| Crystal | Space group | Theory | Remark | Energy of mixing from Ba2ZrTiO6 and Sr2ZrTiO6 in the Fm-3m structure [meV/atom] |
|---|---|---|---|---|
| BaSrZrTiO6 | F-43m | SevenNet-0 (machine-learned potential) | doubtful: the cell and its end members may not have kept one structure | 4.544 |